Computed values

| Compound | Case | Method | Remark | Result |
|---|---|---|---|---|
| the reaction HCN* → CH* + N* on Si-terminated NiSi2(111) | - | harmonic transition-state theory on rev-vdW-DF2 | this method missed its lab check on barriers; only an estimate, as no saddle converged | log10 of the forward rate constant in s⁻¹ (200 °C) -9.1; log10 of the forward rate constant in s⁻¹ (300 °C) -5.2; log10 of the forward rate constant in s⁻¹ (400 °C) -2.5; log10 of the backward rate constant in s⁻¹ (300 °C, per site at unit coverages) 2.6; log10 of the reaction probability per collision from the gas (300 °C) -15.1 |
| N(CH3)2* + HCOOH* → HN(CH3)2* + HCOO* on Mo(321) | - | harmonic transition-state theory on rev-vdW-DF2 | this method missed its lab check on barriers | log10 of the forward rate constant in s⁻¹ (200 °C, per site at unit coverages) 2.9; log10 of the forward rate constant in s⁻¹ (300 °C, per site at unit coverages) 4.5; log10 of the forward rate constant in s⁻¹ (400 °C, per site at unit coverages) 5.6; log10 of the backward rate constant in s⁻¹ (300 °C, per site at unit coverages) 2.6 |
| reaction of Ru(acac)3* with O* on Ru(0001) to give Ru(CH3C(O)CHC(CH2)O)(acac)2* and OH* | acac: acetylacetonate | harmonic transition-state theory on RPBE//rev-vdW-DF2 | an adsorbed state has a lower form, perhaps behind a barrier; the barrier may be too low, as DFT didn't follow the whole path | log10 of the forward rate constant in s⁻¹ (200 °C, per site at unit coverages) 1.8; log10 of the forward rate constant in s⁻¹ (300 °C, per site at unit coverages) 3.6; log10 of the forward rate constant in s⁻¹ (400 °C, per site at unit coverages) 5.0 |
| CH2NH* → CH2* + NH* on hex. MoSi2(10-11) (Si-term.) | - | harmonic transition-state theory on rev-vdW-DF2 | this method missed its lab check on barriers | log10 of the forward rate constant in s⁻¹ (200 °C) -0.3; log10 of the forward rate constant in s⁻¹ (300 °C) 2.2; log10 of the forward rate constant in s⁻¹ (400 °C) 4.0; log10 of the backward rate constant in s⁻¹ (300 °C, per site at unit coverages) -3.4; log10 of the reaction probability per collision from the gas (300 °C) 0.0 |
| reaction MoF6* + SiH3* → MoF5* + SiH3F* on the Si-terminated Mo3Si(110) surface | - | harmonic transition-state theory on r2SCAN+rVV10//rev-vdW-DF2 | the same calculation in rev-vdW-DF2 missed its lab check on barriers; DFT didn't follow the whole path; further bonds break past the saddle | log10 of the forward rate constant in s⁻¹ (200 °C, per site at unit coverages) 5.0; log10 of the forward rate constant in s⁻¹ (300 °C, per site at unit coverages) 6.1; log10 of the forward rate constant in s⁻¹ (400 °C, per site at unit coverages) 6.9; log10 of the backward rate constant in s⁻¹ (300 °C, per site at unit coverages) -3.9 |
| dissociation of Mo(HF)NF4* into MoNF4* and HF* on Mo/N-terminated β-Mo2N(001) | - | harmonic transition-state theory on rev-vdW-DF2 | this method missed its lab check on barriers | log10 of the forward rate constant in s⁻¹ (200 °C) 10.6; log10 of the forward rate constant in s⁻¹ (300 °C) 11.1; log10 of the forward rate constant in s⁻¹ (400 °C) 11.4; log10 of the backward rate constant in s⁻¹ (300 °C, per site at unit coverages) -1.1 |
| the reaction C2H5* → C2H4* + H* on Si-terminated C54-TiSi2(111) | - | harmonic transition-state theory on RPBE//rev-vdW-DF2 | - | log10 of the forward rate constant in s⁻¹ (200 °C) -1.9; log10 of the forward rate constant in s⁻¹ (300 °C) 0.6; log10 of the forward rate constant in s⁻¹ (400 °C) 2.3; log10 of the backward rate constant in s⁻¹ (300 °C, per site at unit coverages) 6.0 |
| CH2C(O)CHC(CH)O* dissociation to CH2C(O)CHC(C)O* + H* at the (211) surface of rhodium | - | harmonic transition-state theory on RPBE//rev-vdW-DF2 | - | log10 of the forward rate constant in s⁻¹ (200 °C) 8.6; log10 of the forward rate constant in s⁻¹ (300 °C) 9.4; log10 of the forward rate constant in s⁻¹ (400 °C) 10.0; log10 of the backward rate constant in s⁻¹ (300 °C, per site at unit coverages) 5.2 |